Calculated properties

According to r²SCAN on r²SCAN+rVV10 geometries, a surface Ir atom (bonded to 9 Ir, and to C of the adsorbate; 1.2 Å below the adsorbate-free surface's top heavy atom) beside intact adsorbed aniline on (2×2) phase of fcc-site O on Ir(111) at 1/4 ML coverage (adsorbed at a surface density of 0.98 × 10¹⁴ per cm²) (remark: a bond of the surface opens) has a net Bader charge of the iridium atom in the ground state of 0.05 e and an atoms-in-molecules (AIM) charge on Ir with the core vacancy present and its charge counted of -0.12 e.